DFT results

According to PBE0-D3(BJ)/SMD//B3LYP-D4, the cleavage of the Ge–O bond by aqueous F⁻ in the GeCl(OH)2-OGeH3 cluster model of GeO2 (3 additional explicit water molecules, 1 M etchant, associative mechanism) (remark: this method missed its lab check) has a Gibbs energy change ΔG for forming the prereaction complex from the separated reactants at 25 °C of 13.3 kJ mol⁻¹, a ΔG_TS1 relative to the sum of the isolated reactants (Ge–F bond making, T = 25 °C) of 27.5 kJ mol⁻¹, a Gibbs energy change from the separated reactants to the first intermediate (adduct) at 25 °C of -3.7 kJ mol⁻¹, a Gibbs energy of the Ge–O bond-forming transition state (TS2) at 25 °C measured from the reactants at infinite separation of 40.4 kJ mol⁻¹, a relative free energy at 25 °C of the adduct formed as the second intermediate, with the sum of the isolated reactants set to zero of 29.7 kJ mol⁻¹ and a G_rel of the 3rd TS (2 H transfers, T = 25 °C, separated reactants as reference) of 57.0 kJ mol⁻¹.
According to ωB97M-V/SMD//B3LYP-D4, the aqueous cleavage of the Si-Ge bond of SiH2(OH)-GeH3 (a cluster model of SiGe) by F⁻ (3 further explicit waters, etchant at 1 mol/L, associative path) (remark: this method missed its lab check) has a Gibbs energy change ΔG for forming the prereaction complex from the separated reactants at 25 °C of 22.3 kJ mol⁻¹, a Gibbs energy change from the separated reactants to the first intermediate (adduct) at 25 °C of 28.7 kJ mol⁻¹, a ΔG of TS2 vs. separated reactants (Si–Ge cleavage, 25 °C) of 30.4 kJ mol⁻¹, a ΔG(IM2) relative to isolated reactants (bond cleaved, new group on central atom, T = 25 °C) of 20.3 kJ mol⁻¹, a Gibbs free energy of TS3 (H transfer) relative to the separated reactants at 25 °C of 25.0 kJ mol⁻¹ and a G(product complex) − G(separated reactants) at 25 °C of -53.5 kJ mol⁻¹.
According to LC-ωPBE-D3(BJ)/SMD//B3LYP-D4, the cleavage of the Si–N bond in the silicon nitride model cluster Si(NHSiH3)2(OH)-NHSiH3 by aqueous HF2⁻ in the presence of NH4⁺ (3 more waters included explicitly, 1 mol dm⁻³ etchant with its components already associated, proceeds associatively) (remark: this method missed its lab check) has a Gibbs energy change ΔG for forming the prereaction complex from the separated reactants at 25 °C of 34.3 kJ mol⁻¹, a ΔG_TS1 relative to the sum of the isolated reactants (Si–F bond making, T = 25 °C) of 57.6 kJ mol⁻¹, a ΔG(INT) vs. separated reactants (adduct, 25 °C) of 2.8 kJ mol⁻¹, a ΔG of TS2 vs. separated reactants (Si–N cleavage, 25 °C) of 18.0 kJ mol⁻¹ and a G(product complex) − G(separated reactants) at 25 °C of -22.4 kJ mol⁻¹.
According to ωB97M-V/SMD//B3LYP-D4, the aqueous cleavage of the Ti-N bond of Ti(OH)3-NHTi(OH)3 (a cluster model of the oxidised surface of a nitride of Ti) by Cl⁻ (3 further explicit waters, etchant at 1 mol/L, a path on which the metal first binds the new group) (remark: this method missed its lab check; includes the metal's uptake of water; the metal may hold too few waters; forms with a further bridge, which can be much lower, were left out) has a Gibbs energy change ΔG for forming the prereaction complex from the separated reactants at 25 °C of -15.7 kJ mol⁻¹, a ΔG_TS1 relative to the sum of the isolated reactants (Ti–Cl bond making, T = 25 °C) of 45.7 kJ mol⁻¹, a free energy of intermediate 1 (bond not yet cleaved, new ligand other than water bound to the metal) at 25 °C with respect to the separated reactants of 30.6 kJ mol⁻¹, a free energy of the second transition state (2 hydrogen transfers) with respect to the isolated reactants at 25 °C of 100.3 kJ mol⁻¹, a free energy of intermediate 2, with the bond unbroken and a new non-aqua ligand on the metal centre, relative to the isolated reactants at 25 °C of -12.5 kJ mol⁻¹ and a Gibbs free energy of TS3 (Ti-N bond cleavage) relative to the separated reactants at 25 °C of 8.2 kJ mol⁻¹.
At the r2SCAN-D4/SMD//B3LYP-D4 level, the aqueous cleavage of the Si-N bond of Si(NH2)2-NH in the ring Si(NH2)2NH(SiH2NH)2 (a cluster model of silicon nitride) by F⁻ (3 further explicit waters, etchant at 1 mol/L, associative path) (remark: this method missed its lab check) shows a Gibbs energy change ΔG for forming the prereaction complex from the separated reactants at 25 °C of 20.4 kJ mol⁻¹, a Gibbs energy change from the separated reactants to the first intermediate (adduct) at 25 °C of 43.7 kJ mol⁻¹, a G(TS2) − G(separated reactants) for H transfer at 25 °C of 61.1 kJ mol⁻¹, a relative free energy at 25 °C of the adduct formed as the second intermediate, with the sum of the isolated reactants set to zero of 61.8 kJ mol⁻¹, an Int3 adduct free energy vs. free reactants (25 °C) of 61.7 kJ mol⁻¹ and a Gibbs free energy of TS3 (Si-N bond cleavage) relative to the separated reactants at 25 °C of 69.7 kJ mol⁻¹.
According to LC-ωPBE-D3(BJ)/SMD//B3LYP-D4, the aqueous cleavage of the Si-H bond of Si(OH)3-H by HF (3 further explicit waters, etchant at 1 mol/L, associative path) (remark: this method missed its lab check) has a Gibbs energy change ΔG for forming the prereaction complex from the separated reactants at 25 °C of 16.3 kJ mol⁻¹, a relative Gibbs free energy of TS1 (Si-F bond forming and 2 H transfers, 25 °C, separated reactants set to zero) of 50.7 kJ mol⁻¹, a ΔG(INT) vs. separated reactants (adduct, 25 °C) of 52.4 kJ mol⁻¹, a Gibbs free energy of TS2 (Si–H bond cleavage with H transfer) relative to the separated reactants at 25 °C of 75.8 kJ mol⁻¹ and a G(product complex) − G(separated reactants) at 25 °C of -83.3 kJ mol⁻¹.
According to ωB97M-V/C-PCM//B3LYP-D4, the aqueous cleavage of the Si-N bond of Si(NH2)(OH)2-NH2 (a cluster model of silicon nitride) by HF (3 further explicit waters, etchant at 1 mol/L, associative path) (remark: this method missed its lab check) has a Gibbs energy change ΔG for forming the prereaction complex from the separated reactants at 25 °C of -7.9 kJ mol⁻¹, a ΔG_TS1 relative to the sum of the isolated reactants (Si–F bond making, T = 25 °C) of 17.5 kJ mol⁻¹, a ΔG(INT) vs. separated reactants (adduct, 25 °C) of -44.0 kJ mol⁻¹, a ΔG of TS2 vs. separated reactants (Si–N cleavage, 25 °C) of -31.6 kJ mol⁻¹ and a G(product complex) − G(separated reactants) at 25 °C of -86.7 kJ mol⁻¹.
According to ωB97M-V/C-PCM//B3LYP-D4, H3PO4-assisted hydrolysis of the Si-Cl bond of Si(SiH3)3-Cl (cluster model of halogen-etched Si) in water (3 additional explicit water molecules, 1 M etchant, associative mechanism) (remark: this method missed its lab check) has a Gibbs energy change ΔG for forming the prereaction complex from the separated reactants at 25 °C of 41.0 kJ mol⁻¹, a ΔG_TS1 relative to the sum of the isolated reactants (Si–O bond making, T = 25 °C) of 40.6 kJ mol⁻¹, a ΔG(INT) vs. separated reactants (adduct, 25 °C) of 37.9 kJ mol⁻¹, a free-energy change from the separated reactants to the second transition state (Si–Cl bond scission accompanied by hydrogen transfer) at 25 °C of 41.6 kJ mol⁻¹ and a G(product complex) − G(separated reactants) at 25 °C of 4.2 kJ mol⁻¹.
At the PBE0-D3(BJ)/SMD//B3LYP-D4 level, the aqueous cleavage of the Si-O bond of Si(OH)2F-OSi(OH)3 (a cluster model of SiO2) by water (helped by F⁻) (3 further explicit waters, etchant at 1 mol/L, associative path) (remark: this method missed its lab check) shows a Gibbs energy change ΔG for forming the prereaction complex from the separated reactants at 25 °C of -21.1 kJ mol⁻¹, a Gibbs energy change from the separated reactants to the first intermediate (adduct) at 25 °C of 15.8 kJ mol⁻¹, a G(TS2) − G(separated reactants) for H transfer at 25 °C of 25.3 kJ mol⁻¹, a relative free energy at 25 °C of the adduct formed as the second intermediate, with the sum of the isolated reactants set to zero of 19.8 kJ mol⁻¹, a Gibbs free energy of TS3 (Si-O bond cleavage and H transfer) relative to the separated reactants at 25 °C of 45.4 kJ mol⁻¹ and a G(product complex) − G(separated reactants) at 25 °C of -2.9 kJ mol⁻¹.
According to r2SCAN-D4/SMD//B3LYP-D4, Ge-Si bond oxidation in an aqueous medium with H2O2 as the oxidizing agent (SiGe represented by a Ge(GeH3)(SiH3)(OH)-SiH3 cluster) (3 extra explicit H2O, [etchant] = 1 M, multistep oxidation pathway) (remark: this method missed its lab check) has a Gibbs energy change ΔG for forming the prereaction complex from the separated reactants at 25 °C of 16.9 kJ mol⁻¹, a relative Gibbs free energy of TS1 (Si-O bond forming and 2 H transfers, 25 °C, separated reactants set to zero) of 67.3 kJ mol⁻¹, a ΔG(IM1) vs. separated reactants (bond intact, 25 °C) of 48.1 kJ mol⁻¹, a G(INT2) − G(separated reactants) at 25 °C (bond cleaved, no new bond in its place) of 48.2 kJ mol⁻¹, a Gibbs energy of the third transition state relative to the separated reactants (Ge-O forms and O-O breaks, 25 °C) of 53.7 kJ/mol and a G(product complex) − G(separated reactants) at 25 °C of -422.1 kJ mol⁻¹.
At the ωB97M-V/C-PCM//B3LYP-D4 level, the wet-etch step in which H3PO4 and H3O⁺ in water jointly break the Si-O bond of the SiO2 cluster model Si(OSiH3)3-OH (3 more waters included explicitly, 1 mol dm⁻³ etchant with its components already associated, proceeds associatively) (remark: this method missed its lab check) shows a Gibbs energy change ΔG for forming the prereaction complex from the separated reactants at 25 °C of 21.1 kJ mol⁻¹, a G(TS1) − G(separated reactants) for Si–O bond formation with H transfer at 25 °C of 65.0 kJ mol⁻¹, a ΔG(INT) vs. separated reactants (adduct, 25 °C) of 59.2 kJ mol⁻¹ and a G(product complex) − G(separated reactants) at 25 °C of 16.0 kJ mol⁻¹.
At the PBE0-D3(BJ)/SMD//B3LYP-D4 level, Si–Cl hydrolysis of SiCl(OH)2-Cl (aqueous, HF-assisted) (3 additional explicit water molecules, 1 M etchant, associative mechanism) (remark: this method missed its lab check) shows a Gibbs energy change ΔG for forming the prereaction complex from the separated reactants at 25 °C of 9.2 kJ mol⁻¹, a ΔG_TS1 relative to the sum of the isolated reactants (Si–O bond making, T = 25 °C) of 50.5 kJ mol⁻¹, a ΔG(INT) vs. separated reactants (adduct, 25 °C) of 28.5 kJ mol⁻¹, a ΔG‡ of TS2 (Si–Cl scission with 3 H transfers, 25 °C) measured from the separated reactants of 35.8 kJ mol⁻¹ and a G(product complex) − G(separated reactants) at 25 °C of -19.9 kJ mol⁻¹.
According to ωB97M-V/SMD//B3LYP-D4, the aqueous cleavage of the Si-N bond of Si(NH2)3-N(CH3)2 (a cluster model of SiCN) by OH⁻ (3 further explicit waters, etchant at 1 mol/L, associative path) (remark: this method missed its lab check) has a Gibbs energy change ΔG for forming the prereaction complex from the separated reactants at 25 °C of 34.8 kJ mol⁻¹, a G(TS1) − G(separated reactants) for Si–O bond formation with H transfer at 25 °C of 67.1 kJ mol⁻¹, a Gibbs energy change from the separated reactants to the first intermediate (adduct) at 25 °C of 48.3 kJ mol⁻¹, a relative free energy at 25 °C of the adduct formed as the second intermediate, with the sum of the isolated reactants set to zero of 13.7 kJ mol⁻¹, a Gibbs free energy of TS3 (Si-N bond cleavage) relative to the separated reactants at 25 °C of 17.2 kJ mol⁻¹ and a G(product complex) − G(separated reactants) at 25 °C of -41.9 kJ mol⁻¹.
At the PBE0-D3(BJ)/SMD//B3LYP-D4 level, the Si-O bond-breaking step in wet etching of Hf silicate by aqueous HF2⁻ (cluster model Si(OH)3-OHf(OH)3) (3 additional explicit water molecules, 1 M etchant, associative mechanism) (remark: this method missed its lab check; includes the metal's uptake of water; the metal may hold too few waters; forms with a further bridge, which can be much lower, were left out) shows a Gibbs energy change ΔG for forming the prereaction complex from the separated reactants at 25 °C of -43.7 kJ mol⁻¹, a G(TS1) − G(separated reactants) for Si–F bond formation with H transfer at 25 °C of 18.5 kJ mol⁻¹, a ΔG(INT) vs. separated reactants (adduct, 25 °C) of -17.0 kJ mol⁻¹, a ΔG of TS2 vs. separated reactants (Si–O cleavage, 25 °C) of -9.4 kJ mol⁻¹ and a G(product complex) − G(separated reactants) at 25 °C of -55.6 kJ mol⁻¹.
At the LC-ωPBE-D3(BJ)/SMD//B3LYP-D4 level, Al–O bond cleavage in Al(OH)2(H2O)-OAl(OH)2(H2O) (Al2O3 cluster model) by acetic acid in aqueous solution (3 extra explicit H2O, [etchant] = 1 M, incoming ligand coordinates to the metal first) (remark: this method missed its lab check; includes the metal's uptake of water; the metal may hold too few waters; forms with a further bridge, which can be much lower, were left out) shows a Gibbs energy change ΔG for forming the prereaction complex from the separated reactants at 25 °C of -6.9 kJ mol⁻¹, a G(TS1) − G(separated reactants) for Al–O bond formation with H transfer at 25 °C of 18.6 kJ mol⁻¹, a Gibbs free energy change from the separated reactants to the bond-intact intermediate bearing a new non-water ligand on the metal center at 25 °C of -31.6 kJ mol⁻¹, a ΔG of TS2 vs. separated reactants (Al–O cleavage, 25 °C) of 23.8 kJ mol⁻¹ and a G(product complex) − G(separated reactants) at 25 °C of -5.2 kJ mol⁻¹.
At the LC-ωPBE-D3(BJ)/SMD//B3LYP-D4 level, aqueous-phase scission of the silicon–oxygen bond in Si(OSiH3)2F-OSiH3 (a molecular model for SiO2) by the NH2O⁻ ion (3 additional explicit water molecules, 1 M etchant, associative mechanism) (remark: this method missed its lab check) shows a Gibbs energy change ΔG for forming the prereaction complex from the separated reactants at 25 °C of 25.6 kJ mol⁻¹, a G(TS1) − G(separated reactants) for Si–O bond formation with H transfer at 25 °C of 45.8 kJ mol⁻¹, a Gibbs energy change from the separated reactants to the first intermediate (adduct) at 25 °C of -31.7 kJ mol⁻¹, a Gibbs energy of the Si–O bond-forming transition state (TS2) at 25 °C measured from the reactants at infinite separation of 9.5 kJ mol⁻¹, a relative free energy at 25 °C of the adduct formed as the second intermediate, with the sum of the isolated reactants set to zero of -11.3 kJ mol⁻¹ and a Gibbs free energy of TS3 (Si-O bond cleavage) relative to the separated reactants at 25 °C of 25.2 kJ mol⁻¹.
According to ωB97M-V/SMD//B3LYP-D4, NH4⁺-assisted cleavage by F⁻ of the Si–O bond in a Si(OSiH3)2F-OSiH3 cluster representing SiO2 in water (3 more waters included explicitly, 1 mol dm⁻³ etchant with its components already associated, proceeds associatively) (remark: this method missed its lab check) has a Gibbs energy change ΔG for forming the prereaction complex from the separated reactants at 25 °C of 15.6 kJ mol⁻¹, a ΔG_TS1 relative to the sum of the isolated reactants (Si–F bond making, T = 25 °C) of 24.6 kJ mol⁻¹, a Gibbs energy change from the separated reactants to the first intermediate (adduct) at 25 °C of 2.7 kJ mol⁻¹, a Gibbs energy of the Si–O bond-forming transition state (TS2) at 25 °C measured from the reactants at infinite separation of 36.7 kJ mol⁻¹, a relative free energy at 25 °C of the adduct formed as the second intermediate, with the sum of the isolated reactants set to zero of 29.6 kJ mol⁻¹ and a G_rel of the 3rd TS (3 H transfers, T = 25 °C, separated reactants as reference) of 70.7 kJ mol⁻¹.
At the DLPNO-CCSD(T)/CBS//B3LYP-D4 plus ωB97M-V/SMD solvation level, the aqueous GeH2(SiH3)-OH + HF reaction (Ge–O cleavage, SiGe cluster model) (3 additional explicit water molecules, 1 M etchant, associative mechanism) (remark: this method missed its lab check) shows a Gibbs energy change ΔG for forming the prereaction complex from the separated reactants at 25 °C of 21.1 kJ mol⁻¹, a relative Gibbs free energy of TS1 (Ge-F bond forming and 4 H transfers, 25 °C, separated reactants set to zero) of 84.0 kJ mol⁻¹, a ΔG(INT) vs. separated reactants (adduct, 25 °C) of 15.7 kJ mol⁻¹ and a G(product complex) − G(separated reactants) at 25 °C of 15.2 kJ mol⁻¹.
At the ωB97M-V/SMD//B3LYP-D4 level, the aqueous cleavage of the Si-O bond of Si(OSiH3)2F-OSiH3 (a cluster model of SiO2) by H2SO4 (3 further explicit waters, etchant at 1 mol/L, its parts already together, associative path) (remark: this method missed its lab check) shows a Gibbs energy change ΔG for forming the prereaction complex from the separated reactants at 25 °C of 31.3 kJ mol⁻¹, a ΔG_TS1 relative to the sum of the isolated reactants (Si–O bond making, T = 25 °C) of 61.9 kJ mol⁻¹, a Gibbs energy change from the separated reactants to the first intermediate (adduct) at 25 °C of 58.2 kJ mol⁻¹, a relative free energy at 25 °C of the adduct formed as the second intermediate, with the sum of the isolated reactants set to zero of 75.4 kJ mol⁻¹ and a G(product complex) − G(separated reactants) at 25 °C of 45.1 kJ mol⁻¹.
At the ωB97M-V/C-PCM//B3LYP-D4 level, the rupture of the Si–F bond on acid (H3O⁺) hydrolysis of Si(OH)F2-F in water (3 additional explicit water molecules, 1 M etchant, associative mechanism) (remark: this method missed its lab check; probably too high, as the hydronium must stay beside the bond) shows a Gibbs energy change ΔG for forming the prereaction complex from the separated reactants at 25 °C of 38.5 kJ mol⁻¹, a ΔG_TS1 relative to the sum of the isolated reactants (Si–O bond making, T = 25 °C) of 62.2 kJ mol⁻¹, a Gibbs energy change from the separated reactants to the first intermediate (adduct) at 25 °C of 63.9 kJ mol⁻¹, a G(TS2) − G(separated reactants) for H transfer at 25 °C of 85.9 kJ mol⁻¹, a relative free energy at 25 °C of the adduct formed as the second intermediate, with the sum of the isolated reactants set to zero of 63.3 kJ mol⁻¹ and a Gibbs free energy of TS3 (Si-F bond cleavage and H transfer) relative to the separated reactants at 25 °C of 95.2 kJ mol⁻¹.
At the DLPNO-CCSD(T)/CBS//B3LYP-D4 plus ωB97M-V/SMD solvation level, the aqueous cleavage of the B-O bond of [B(OH)F2-OSiH3]⁻ (a cluster model of borosilicate glass) by F⁻ (with 3 extra water molecules treated explicitly, 1 mol L⁻¹ etchant, via a dissociative pathway) (remark: this method missed its lab check; continuum solvation is poor at so high a charge) shows a Gibbs energy change ΔG for forming the prereaction complex from the separated reactants at 25 °C of 44.4 kJ mol⁻¹, a ΔG of INT relative to isolated reactants at 25 °C (bond broken, vacated site empty) of 133.8 kJ mol⁻¹ and a G(product complex) − G(separated reactants) at 25 °C of 43.6 kJ mol⁻¹.
At the ωB97M-V/C-PCM//B3LYP-D4 level, Si-N bond scission by aqueous HCl in Si(NH2)3-NHSiH3 (a model cluster for Si3N4) (3 more waters included explicitly, 1 mol dm⁻³ etchant with its components already associated, proceeds associatively) (remark: this method missed its lab check) shows a Gibbs energy change ΔG for forming the prereaction complex from the separated reactants at 25 °C of -38.2 kJ mol⁻¹, a ΔG_TS1 relative to the sum of the isolated reactants (Si–Cl bond making, T = 25 °C) of 30.6 kJ mol⁻¹, a ΔG(INT) vs. separated reactants (adduct, 25 °C) of 27.5 kJ mol⁻¹, a ΔG of TS2 vs. separated reactants (Si–N cleavage, 25 °C) of 44.2 kJ mol⁻¹ and a G(product complex) − G(separated reactants) at 25 °C of -42.2 kJ mol⁻¹.
At the r2SCAN-D4/SMD//B3LYP-D4 level, acid hydrolysis of the Sn–O bond in the SnO2 cluster model Sn(OH)3-OSn(OH)3 by aqueous H3O⁺ (explicit solvation by 6 extra waters, 1 molar etchant, hydrolytic mechanism) (remark: this method missed its lab check; includes the metal's uptake of water; the metal may hold too few waters; forms with a further bridge, which can be much lower, were left out) shows a Gibbs energy change ΔG for forming the prereaction complex from the separated reactants at 25 °C of -106.0 kJ mol⁻¹, a G(TS) − ΣG(isolated reactants) for Sn–O bond cleavage at 25 °C of -62.0 kJ mol⁻¹ and a G(product complex) − G(separated reactants) at 25 °C of -62.3 kJ mol⁻¹.
According to LC-ωPBE-D3(BJ)/SMD//B3LYP-D4, Sn–O bond cleavage in Sn(OH)3-OSn(OH)3 (SnO2 cluster model) by acetic acid in aqueous solution (3 extra explicit H2O, [etchant] = 1 M, incoming ligand coordinates to the metal first) (remark: this method missed its lab check; includes the metal's uptake of water; the metal may hold too few waters; forms with a further bridge, which can be much lower, were left out) has a Gibbs energy change ΔG for forming the prereaction complex from the separated reactants at 25 °C of -42.8 kJ mol⁻¹, a ΔG_TS1 relative to the sum of the isolated reactants (Sn–O bond making, T = 25 °C) of -31.6 kJ mol⁻¹, a Gibbs free energy change from the separated reactants to the bond-intact intermediate bearing a new non-water ligand on the metal center at 25 °C of -86.5 kJ mol⁻¹, a Gibbs energy of the second transition state relative to the separated reactants (Sn-O forms and Sn-O breaks, 25 °C) of -30.8 kJ/mol and a G(product complex) − G(separated reactants) at 25 °C of -61.8 kJ mol⁻¹.
At the ωB97M-V/C-PCM//B3LYP-D4 level, the aqueous GaCl2(H2O)-AsH2 + HCl reaction (Ga–As cleavage, GaAs cluster model) (3 additional explicit water molecules, 1 M preassociated etchant, incoming ligand binds to the metal first) (remark: this method missed its lab check; includes the metal's uptake of water; the metal may hold too few waters) shows a Gibbs energy change ΔG for forming the prereaction complex from the separated reactants at 25 °C of 6.3 kJ mol⁻¹, a ΔG_TS1 relative to the sum of the isolated reactants (Ga–Cl bond making, T = 25 °C) of 47.4 kJ mol⁻¹, a free energy of intermediate 1 (bond not yet cleaved, new ligand other than water bound to the metal) at 25 °C with respect to the separated reactants of -15.0 kJ mol⁻¹, a G(TS2) − G(separated reactants) for H transfer at 25 °C of 38.4 kJ mol⁻¹, a free energy of intermediate 2, with the bond unbroken and a new non-aqua ligand on the metal centre, relative to the isolated reactants at 25 °C of 19.0 kJ mol⁻¹ and a G(product complex) − G(separated reactants) at 25 °C of -31.2 kJ mol⁻¹.
At the ωB97M-V/SMD//B3LYP-D4 level, the aqueous etching reaction in which HF acts with HCl to split the Si–N bond of Si(NH2)2(OH)-NHSiH3 (a model cluster for Si3N4) (3 more waters included explicitly, 1 mol dm⁻³ etchant with its components already associated, proceeds associatively) (remark: this method missed its lab check) shows a Gibbs energy change ΔG for forming the prereaction complex from the separated reactants at 25 °C of -25.0 kJ mol⁻¹, a ΔG_TS1 relative to the sum of the isolated reactants (Si–F bond making, T = 25 °C) of -14.0 kJ mol⁻¹, a Gibbs energy change from the separated reactants to the first intermediate (adduct) at 25 °C of -111.2 kJ mol⁻¹, a relative free energy at 25 °C of the adduct formed as the second intermediate, with the sum of the isolated reactants set to zero of -98.1 kJ mol⁻¹, an Int3 adduct free energy vs. free reactants (25 °C) of -74.7 kJ mol⁻¹ and a ΔG_TS4 relative to the sum of the isolated reactants (transfer of 2 H, T = 25 °C) of -66.0 kJ mol⁻¹.
According to r2SCAN-D4/SMD//B3LYP-D4, HF-mediated Ge–Si bond hydrolysis in Ge(SiH3)(OH)2–SiH3 (SiGe cluster model) in water (direct reaction in 1 M etchant without forming an adduct, 3 extra explicit solvent waters) (remark: this method missed its lab check) has a Gibbs energy change ΔG for forming the prereaction complex from the separated reactants at 25 °C of 11.7 kJ mol⁻¹, a Gibbs energy of activation Δ‡G at 25 °C referenced to the separated reactants (Ge–O bond making, Ge–Si bond breaking, hydrogen transfer) of 150.7 kJ mol⁻¹ and a G(product complex) − G(separated reactants) at 25 °C of -7.0 kJ mol⁻¹.
According to ωB97M-V/SMD//B3LYP-D4, acid hydrolysis of the Ga–P bond in the GaP cluster model GaCl2(H2O)-PH2 by aqueous H3O⁺ (explicit solvation by 3 extra waters, 1 molar etchant, hydrolytic mechanism) (remark: this method missed its lab check; includes the metal's uptake of water; the metal may hold too few waters) has a Gibbs energy change ΔG for forming the prereaction complex from the separated reactants at 25 °C of 24.8 kJ mol⁻¹, a TS1 Gibbs energy minus the sum of the isolated reactant Gibbs energies (H transfer, T = 25 °C) of 62.8 kJ mol⁻¹, a Gibbs free energy of the intermediate (bond intact, no new ligand other than water on the metal) relative to the separated reactants at 25 °C of 14.3 kJ mol⁻¹, a ΔG of TS2 vs. separated reactants (Ga–P cleavage, 25 °C) of 16.2 kJ mol⁻¹ and a G(product complex) − G(separated reactants) at 25 °C of 7.1 kJ mol⁻¹.
According to ωB97M-V/SMD//B3LYP-D4, the aqueous cleavage of the Si-O bond of Si(C3H7)(OH)2-OSiH3 (a cluster model of a low-k film or a silane's monolayer) by OH⁻ (3 further explicit waters, etchant at 1 mol/L, associative path) (remark: this method missed its lab check) has a Gibbs energy change ΔG for forming the prereaction complex from the separated reactants at 25 °C of -10.9 kJ mol⁻¹, a ΔG_TS1 relative to the sum of the isolated reactants (Si–O bond making, T = 25 °C) of 49.2 kJ mol⁻¹, a ΔG(INT) vs. separated reactants (adduct, 25 °C) of 31.2 kJ mol⁻¹, a ΔG of TS2 vs. separated reactants (Si–O cleavage, 25 °C) of 37.8 kJ mol⁻¹ and a G(product complex) − G(separated reactants) at 25 °C of -8.0 kJ mol⁻¹.
At the ωB97M-V/SMD//B3LYP-D4 level, the aqueous cleavage of the Sn-O bond of Sn(OH)3-OSn(OH)2CH3 (a cluster model of a tin-oxo resist) by F⁻ (3 further explicit waters, etchant at 1 mol/L, a path on which the metal first binds the new group) (remark: this method missed its lab check; includes the metal's uptake of water; the metal may hold too few waters; forms with a further bridge, which can be much lower, were left out) shows a Gibbs energy change ΔG for forming the prereaction complex from the separated reactants at 25 °C of -21.8 kJ mol⁻¹, a G(TS1) − G(separated reactants) for Sn–F bond formation with H transfer at 25 °C of -8.4 kJ mol⁻¹, a Gibbs free energy change from the separated reactants to the bond-intact intermediate bearing a new non-water ligand on the metal center at 25 °C of -69.6 kJ mol⁻¹, a ΔG of TS2 vs. separated reactants (Sn–O cleavage, 25 °C) of -19.1 kJ mol⁻¹ and a G(product complex) − G(separated reactants) at 25 °C of -32.5 kJ mol⁻¹.
At the ωB97M-V/C-PCM//B3LYP-D4 level, the aqueous cleavage of the Ge-Ge bond of GeH2(GeH3)-GeH3 (a cluster model of germanium) by HF (3 further explicit waters, etchant at 1 mol/L, direct path with no adduct) (remark: this method missed its lab check) shows a Gibbs energy change ΔG for forming the prereaction complex from the separated reactants at 25 °C of 41.5 kJ mol⁻¹, a free-energy barrier from the separated reactants for Ge–F bond formation and Ge–Ge bond cleavage with 4 hydrogen transfers at 25 °C of 172.4 kJ mol⁻¹ and a G(product complex) − G(separated reactants) at 25 °C of 54.5 kJ mol⁻¹.
According to PBE0-D3(BJ)/SMD//B3LYP-D4, the reaction in water in which H2O2, acting with HF, oxidizes the Ge–Si bond of GeH2(SiH3)-SiH3 (a molecular model of SiGe) (3 additional explicit water molecules, 1 M preassociated etchant, single-step oxidation) (remark: this method missed its lab check) has a Gibbs energy change ΔG for forming the prereaction complex from the separated reactants at 25 °C of 30.3 kJ mol⁻¹, a Gibbs energy of the transition state relative to the separated reactants (Ge-O forms, Si-O forms, Ge-Si breaks, O-O breaks and 4 H transfers, 25 °C) of 110.1 kJ/mol and a G(product complex) − G(separated reactants) at 25 °C of -385.8 kJ mol⁻¹.